Q: What does MACE-MPA-0 (machine-learned potential) give for Ta substituting for Sc (next to 2 Hf, 9 Sc and 1 Zr) in Sc8Hf2Zr [P-1] (1 in 24)?
A: The substitution energy E_sub is 0.43 eV.

Q: What does hybrid DFT (HSE06) give for ruthenium-site rhodium (RhRu) in tetragonal RuO2 [P42/mnm, #136] (1 out of 8) (remark: doubtful: it includes the strain energy of another functional's geometry)?
A: The substitution energy E_sub is 0.32 eV.